DFT results

We ran DFT-r2SCAN on Ta3Ga2 [P4/mbm] (along: 1 0 0) and found that its ideal tensile strength σ_ideal is 24.0 GPa and its critical strain at the ideal tensile strength is 16 %.